| compound | space group | case | theory | remark | result |
|---|---|---|---|---|---|
| Cs2IrPdO6 | P-3m1 | neutral Cs interstitial, 30-atom cell | DFT (PBEsol) | not the ground state; doubtful: the moment doesn't fit the electron count, so bands are partly filled on this k-mesh | total spin magnetic moment of the cell 2.254 μ_B; largest single-site spin moment (m_max) 1.042 μ_B |
| intermetallic SrAu6Ga2 | C2/m, no. 12 | neutral Sr vacancy, 36 atoms/cell | r2SCAN+SOC | - | average DOS within approximately ±0.4 eV of the Fermi level 0.334 states/eV per atom |
| Al7N2As5 | Cm, no. 8 | As-site Si (site 3 of 3), site fraction 1/10 | r2SCANh | doubtful | total spin magnetic moment of the cell 0.000 μ_B; largest single-site spin moment (m_max) 0.000 μ_B |
| intermetallic Nb2VMo | F-43m, no. 216 | - | DFT (PBEsol) | without LO-TO splitting | top zone-centre optical mode 258 cm-1 |
| SnPt3S4Se4 | P-3m1, no. 164 | S-site P (site 1 of 2), site fraction 1/16 | r2SCAN+D3(BJ) | - | unit-cell parameter a 3.670 Å; lattice parameter c 21.14 Å; mean dopant-site bond length (CN = 3) 2.404 Å; change in average atomic volume -1.623 % |
| FePtCu2 | I-4m2 | (100) surface, 7.4 Å film | DFT (PBEsol) | - | specific surface energy 2.13 J/m^2 |
| SbSe2 | C2/m, no. 12 | isolated sheet, 4-layer | rVV10 | - | cleaving energy 0.51 J/m^2 |
| Ba2SbH | P4/nmm, no. 129 | - | DFT (r2SCAN) | - | effective mass of electrons 0.25 m₀ |
| intermetallic Fe2CoNi3(10-10) slab | P-3m1, no. 164 | 6.4 Å thick | DFT (PBEsol) | - | average DOS within approximately ±0.2 eV of the Fermi level 1.128 states/eV per atom; spin polarization near the Fermi level -73.08 %; largest single-site spin moment (m_max) 2.860 μ_B |
| PdFeOTe | P4/nmm, no. 129 | - | LDA+SOC | - | net magnetization 0.71 μB per atom |
| intermetallic ScNiSn | F-43m, no. 216 | Ni-site Au, site fraction 1/8 | DFT (PBEsol) | - | average DOS within approximately ±0.4 eV of the Fermi level 0.861 states/eV per atom |
| intermetallic Ta6Mo5Co(0 0 1) slab | Immm, no. 71 | 13.5 Å thick | DFT (r2SCAN) | - | average DOS within approximately ±0.2 eV of the Fermi level 0.775 states/eV per atom |
| intermetallic Ag4Cu(0 0 1) slab | Cmcm, no. 63 | 4.0 Å thick | DFT (r2SCAN) | - | specific surface energy 1.08 J/m^2 |
| delafossite YCuO2 | R-3m, no. 166 | Cu-site Nb, dopant: Nb, 25% | PBEsol+SOC | doubtful: the cells may differ in a second way, such as a distortion that only some of them made, so their differences needn't come from the stated change | largest single-site spin moment (m_max) 1.271 μ_B |
| intermetallic TiAl6(1 0 0) slab | C2/m, no. 12 | 9.5 Å thick | DFT (PBEsol) | - | work function 3.98 eV |
| SnGe3C2(11-20) slab | P3m1, no. 156 | 7.2 Å thick | hybrid DFT (HSE06) | - | computed band gap 0.00 eV |